Calculated properties

Task: estimate the PET-OMat-S (machine-learned potential) result for cadmium indium tin phosphide (CdIn$_2$SnP$_4$) (I-42m).
Answer: Voigt–Reuss–Hill shear modulus 31.19 GPa, polycrystalline Young's modulus (Hill) 79.19 GPa, C11 84.58 GPa, C12 43.04 GPa, C13 44.09 GPa and C33 83.53 GPa

Q: What does PBEsol give for ScSiGeTaO$_8$ (I-4m2)?
A: The Voigt–Reuss–Hill shear modulus is 97.24 GPa, the polycrystalline Young's modulus (Hill) is 254.3 GPa, the C11 is 383.8 GPa, the C12 is 89.47 GPa, the C13 is 149.2 GPa and the C33 is 464.6 GPa.

Task: estimate the rigid-ion Morse (force field) result for Al4ZrSiO10 (Amm2).
Answer: Voigt–Reuss–Hill shear modulus 67.01 GPa, polycrystalline Young's modulus (Hill) 181.7 GPa, maximum zone-centre vibrational frequency of the computational cell 1062 cm-1, Poisson's ratio (Voigt–Reuss–Hill average) 0.356, polycrystalline longitudinal sound velocity 8.739 km s⁻¹ and polycrystalline transverse sound velocity 4.132 km s⁻¹

Task: estimate the MACE-MPA-0 (machine-learned potential) result for MgGa2Se2Te2 (P1).
Answer: Voigt–Reuss–Hill shear modulus 16.86 GPa, polycrystalline Young's modulus (Hill) 42.87 GPa, Poisson's ratio (Voigt–Reuss–Hill average) 0.272, polycrystalline longitudinal sound velocity 3.421 km s⁻¹, polycrystalline transverse sound velocity 1.916 km s⁻¹ and elastic-constant Debye temperature T$_D$ 204.8 K

Task: estimate the SevenNet-0 (machine-learned potential) result for CaAg2SiSe4 (I222).
Answer: Voigt–Reuss–Hill shear modulus 6.77 GPa, polycrystalline Young's modulus (Hill) 18.98 GPa, Poisson's ratio (Voigt–Reuss–Hill average) 0.402, polycrystalline longitudinal sound velocity 2.878 km s⁻¹, polycrystalline transverse sound velocity 1.165 km s⁻¹ and elastic-constant Debye temperature T$_D$ 134.4 K

Q: What does MACE-MPA-0 (machine-learned potential) give for tungsten molybdenum carbide (WMoC) (P-3m1)?
A: The Voigt–Reuss–Hill shear modulus is 109.6 GPa, the polycrystalline Young's modulus (Hill) is 289.4 GPa, the C11 is 402.9 GPa, the C12 is 168.4 GPa, the C13 is 209.9 GPa and the C33 is 443.1 GPa.

Task: estimate the Stillinger-Weber (force field) result for HgZn$_4$S$_3$Te$_2$ (R3m).
Answer: Voigt–Reuss–Hill shear modulus 33.76 GPa, polycrystalline Young's modulus (Hill) 89.94 GPa, C11 156.6 GPa, C12 79.46 GPa, C13 56.06 GPa and C33 120.2 GPa

Q: What does PBEsol give for chromium copper nitride (Cr$_2$CuN) (Pmmn)?
A: The Voigt–Reuss–Hill shear modulus is 59.66 GPa, the polycrystalline Young's modulus (Hill) is 164.6 GPa, the Poisson's ratio (Voigt–Reuss–Hill average) is 0.380, the polycrystalline longitudinal sound velocity is 6.356 km s⁻¹, the polycrystalline transverse sound velocity is 2.800 km s⁻¹ and the elastic-constant Debye temperature T$_D$ is 438.2 K.

Q: What does PET-OMat-S (machine-learned potential) give for the Ag-Rh-Co-Al compound AgRh$_5$Co$_6$Al$_4$ (Cm)?
A: The Voigt–Reuss–Hill shear modulus is 67.76 GPa, the polycrystalline Young's modulus (Hill) is 179.7 GPa, the maximum zone-centre vibrational frequency of the computational cell is 361.6 cm-1, the Poisson's ratio (Voigt–Reuss–Hill average) is 0.326, the polycrystalline longitudinal sound velocity is 5.521 km s⁻¹ and the polycrystalline transverse sound velocity is 2.805 km s⁻¹.

Task: estimate the HSE06 result for AgAlSSe (Cc).
Answer: Voigt–Reuss–Hill shear modulus 20.85 GPa, polycrystalline Young's modulus (Hill) 56.14 GPa, Poisson's ratio (Voigt–Reuss–Hill average) 0.346, polycrystalline longitudinal sound velocity 4.466 km s⁻¹, polycrystalline transverse sound velocity 2.165 km s⁻¹ and elastic-constant Debye temperature T$_D$ 254.9 K

Task: estimate the SevenNet-l3i5 (machine-learned potential) result for Nb$_{12}$SeS$_3$ (Fm-3).
Answer: Voigt–Reuss–Hill shear modulus 51.75 GPa, polycrystalline Young's modulus (Hill) 142.4 GPa, maximum zone-centre vibrational frequency of the computational cell 240.1 cm-1, Poisson's ratio (Voigt–Reuss–Hill average) 0.376, polycrystalline longitudinal sound velocity 5.681 km s⁻¹ and polycrystalline transverse sound velocity 2.534 km s⁻¹

Q: What does SevenNet-0 (machine-learned potential) give for potassium lanthanum bismuth selenide (K$_2$LaBiSe$_4$) (P2/m)?
A: The Voigt–Reuss–Hill shear modulus is 14.37 GPa, the polycrystalline Young's modulus (Hill) is 36.98 GPa, the maximum zone-centre vibrational frequency of the computational cell is 141.8 cm-1, the Poisson's ratio (Voigt–Reuss–Hill average) is 0.287, the polycrystalline longitudinal sound velocity is 3.174 km s⁻¹ and the polycrystalline transverse sound velocity is 1.735 km s⁻¹.

Task: estimate the MACE-MPA-0 (machine-learned potential) result for Mg$_2$SiGeO$_6$ (C2/m).
Answer: Voigt–Reuss–Hill shear modulus 78.32 GPa, polycrystalline Young's modulus (Hill) 205.7 GPa, maximum zone-centre vibrational frequency of the computational cell 749.1 cm-1, ΔE$_{mix}$ vs. Cmcm MgSiO$_3$ and Cmcm MgGeO$_3$ 5.253 meV atom⁻¹, Poisson's ratio (Voigt–Reuss–Hill average) 0.313 and polycrystalline longitudinal sound velocity 7.940 km s⁻¹

Q: What does PBEsol give for SnGe7Si4 (Pm)?
A: The Voigt–Reuss–Hill shear modulus is 49.22 GPa, the polycrystalline Young's modulus (Hill) is 120.7 GPa, the Poisson's ratio (Voigt–Reuss–Hill average) is 0.226 and the empirical Vickers hardness estimate is 7.432 GPa.

Q: What does EAM (force field) give for the Mg-Zr-Ti compound MgZr$_3$Ti$_2$ (P4/mmm)?
A: The Voigt–Reuss–Hill shear modulus is 33.59 GPa, the polycrystalline Young's modulus (Hill) is 90.87 GPa, the C11 is 165.9 GPa, the C12 is 56.44 GPa, the C13 is 90.54 GPa and the C33 is 119.6 GPa.

Q: What does MACE-MPA-0 (machine-learned potential) give for Mg2CdZnO4 (Cmmm)?
A: The Voigt–Reuss–Hill shear modulus is 67.97 GPa, the polycrystalline Young's modulus (Hill) is 176.7 GPa, the maximum zone-centre vibrational frequency of the computational cell is 542.7 cm-1, the ΔE$_{mix}$ vs. Cmmm Cd$_3$ZnO$_4$ and Cmmm Mg$_3$ZnO$_4$ is 57.56 meV atom⁻¹, the Poisson's ratio (Voigt–Reuss–Hill average) is 0.300 and the polycrystalline longitudinal sound velocity is 6.554 km s⁻¹.

Task: estimate the EAM (force field) result for the Ta-W-Al compound Ta$_6$W$_5$Al (Immm).
Answer: Voigt–Reuss–Hill shear modulus 84.27 GPa, polycrystalline Young's modulus (Hill) 221.9 GPa, Poisson's ratio (Voigt–Reuss–Hill average) 0.316, polycrystalline longitudinal sound velocity 4.365 km s⁻¹, polycrystalline transverse sound velocity 2.263 km s⁻¹ and elastic-constant Debye temperature T$_D$ 292.8 K

Q: What does MACE-MPA-0 (machine-learned potential) give for BaSrZrMnO$_6$ (F-43m) (remark: not the ground state)?
A: The Voigt–Reuss–Hill shear modulus is 81.38 GPa, the polycrystalline Young's modulus (Hill) is 204.7 GPa, the maximum zone-centre vibrational frequency of the computational cell is 681.6 cm-1, the ΔE$_{mix}$ vs. Fm-3m Sr$_2$ZrMnO$_6$ and Fm-3m Ba$_2$ZrMnO$_6$ is 5.797 meV atom⁻¹, the Poisson's ratio (Voigt–Reuss–Hill average) is 0.258 and the polycrystalline longitudinal sound velocity is 6.551 km s⁻¹.

Task: estimate the SevenNet-l3i5+D3(BJ) (machine-learned potential) result for Y$_4$N$_2$BrCl$_5$ (Cm).
Answer: Voigt–Reuss–Hill shear modulus 20.27 GPa, polycrystalline Young's modulus (Hill) 50.72 GPa, maximum zone-centre vibrational frequency of the computational cell 575.6 cm-1, ΔE$_{mix}$ vs. C2/m Y$_2$NCl$_3$ and C2/m Y$_2$NBr$_3$ -2.762 meV atom⁻¹, Poisson's ratio (Voigt–Reuss–Hill average) 0.251 and polycrystalline longitudinal sound velocity 3.936 km s⁻¹

Q: What does PBEsol give for Cs2LiSb (Cmcm)?
A: The Voigt–Reuss–Hill shear modulus is 5.48 GPa, the polycrystalline Young's modulus (Hill) is 14.39 GPa, the Poisson's ratio (Voigt–Reuss–Hill average) is 0.312, the polycrystalline longitudinal sound velocity is 2.258 km s⁻¹ and the polycrystalline transverse sound velocity is 1.181 km s⁻¹.

Q: What does MACE-MPA-0 (machine-learned potential) give for the Sc-In-Al compound Sc$_5$In$_2$Al (I4/mmm) (remark: doubtful: it relaxed to a cell whose proportions differ from the given one's by over 8%)?
A: The Voigt–Reuss–Hill shear modulus is 36.47 GPa, the polycrystalline Young's modulus (Hill) is 91.39 GPa, the C11 is 98.92 GPa, the C12 is 33.71 GPa, the C13 is 51.98 GPa and the C33 is 81.58 GPa.

Task: estimate the SevenNet-0 (machine-learned potential) result for the Sr-Mg-Rh compound SrMg$_2$Rh$_2$ (I4/mmm).
Answer: Voigt–Reuss–Hill shear modulus 18.92 GPa, polycrystalline Young's modulus (Hill) 52.71 GPa, C11 113.2 GPa, C12 54.40 GPa, C13 75.59 GPa and C33 99.16 GPa

Task: estimate the PET-MAD-S 1.6 (machine-learned potential) result for the La-Y-Au-Zn compound LaYAuZn (P4mm).
Answer: Voigt–Reuss–Hill shear modulus 22.60 GPa, polycrystalline Young's modulus (Hill) 60.64 GPa, C11 86.48 GPa, C12 53.00 GPa, C13 51.51 GPa and C33 90.35 GPa

Q: What does PET-MAD-S 1.6+D3(BJ) (machine-learned potential) give for Fr$_3$KBr$_3$Cl (Amm2) (remark: doubtful: it relaxed to a cell whose proportions differ from the given one's by over 8%)?
A: The Voigt–Reuss–Hill shear modulus is 3.64 GPa, the polycrystalline Young's modulus (Hill) is 9.89 GPa, the maximum zone-centre vibrational frequency of the computational cell is 109.4 cm-1, the ΔE$_{mix}$ vs. Cmmm Fr$_3$KBr$_4$ and Cmmm Fr$_3$KCl$_4$ is 2.502 meV atom⁻¹, the Poisson's ratio (Voigt–Reuss–Hill average) is 0.359 and the polycrystalline longitudinal sound velocity is 1.913 km s⁻¹.

Task: estimate the SevenNet-l3i5 (machine-learned potential) result for Ca5MgS6 (C2/m).
Answer: Voigt–Reuss–Hill shear modulus 34.46 GPa, polycrystalline Young's modulus (Hill) 86.27 GPa, Poisson's ratio (Voigt–Reuss–Hill average) 0.252, polycrystalline longitudinal sound velocity 6.360 km s⁻¹, polycrystalline transverse sound velocity 3.663 km s⁻¹ and elastic-constant Debye temperature T$_D$ 429.1 K

Q: What does PET-OMat-S (machine-learned potential) give for hafnium nickel carbide (Hf$_2$NiC) (Cmcm)?
A: The Voigt–Reuss–Hill shear modulus is 92.01 GPa, the polycrystalline Young's modulus (Hill) is 235.7 GPa, the Poisson's ratio (Voigt–Reuss–Hill average) is 0.281, the polycrystalline longitudinal sound velocity is 4.963 km s⁻¹, the polycrystalline transverse sound velocity is 2.741 km s⁻¹ and the elastic-constant Debye temperature T$_D$ is 372.9 K.

Task: estimate the PET-OMat-S+D3(BJ) (machine-learned potential) result for Hf2Zr2SnS10 (C2/m).
Answer: Voigt–Reuss–Hill shear modulus 25.86 GPa, polycrystalline Young's modulus (Hill) 64.21 GPa and Poisson's ratio (Voigt–Reuss–Hill average) 0.241

Q: What does PET-OMAD-S (machine-learned potential) give for hafnium niobium carbide (Hf$_8$NbC$_6$) (C2/m)?
A: The Voigt–Reuss–Hill shear modulus is 113.8 GPa, the polycrystalline Young's modulus (Hill) is 279.1 GPa, the maximum zone-centre vibrational frequency of the computational cell is 635.1 cm-1, the ΔE$_{mix}$ vs. R-3m Hf$_3$C$_2$ and R-3m Nb$_3$C$_2$ is 0.157 meV atom⁻¹, the Poisson's ratio (Voigt–Reuss–Hill average) is 0.226 and the polycrystalline longitudinal sound velocity is 5.127 km s⁻¹.

Task: estimate the PET-OMAD-S+D3(BJ) (machine-learned potential) result for beryllium zinc sulfide (BeZn$_2$S$_3$) (Imm2).
Answer: Voigt–Reuss–Hill shear modulus 41.83 GPa, polycrystalline Young's modulus (Hill) 108.0 GPa, Poisson's ratio (Voigt–Reuss–Hill average) 0.291, polycrystalline longitudinal sound velocity 6.060 km s⁻¹, polycrystalline transverse sound velocity 3.289 km s⁻¹ and elastic-constant Debye temperature T$_D$ 425.9 K

Task: estimate the PET-MAD-S 1.6 (machine-learned potential) result for the Mg-Y-In compound MgY$_4$In$_3$ (I4/mmm).
Answer: Voigt–Reuss–Hill shear modulus 21.83 GPa, polycrystalline Young's modulus (Hill) 57.53 GPa, C11 99.54 GPa, C12 10.87 GPa, C13 47.62 GPa and C33 61.81 GPa

Q: What does PBEsol give for Ra2MgF6 (I4/mmm)?
A: The Voigt–Reuss–Hill shear modulus is 33.44 GPa, the polycrystalline Young's modulus (Hill) is 85.22 GPa, the C11 is 118.2 GPa, the C12 is 36.99 GPa and the C13 is 43.80 GPa.

Task: estimate the PBEsol result for rubidium magnesium silver telluride (RbMgAgTe$_2$) (I-4m2).
Answer: Voigt–Reuss–Hill shear modulus 10.85 GPa, polycrystalline Young's modulus (Hill) 28.16 GPa, C11 53.45 GPa, C12 8.93 GPa and C13 12.69 GPa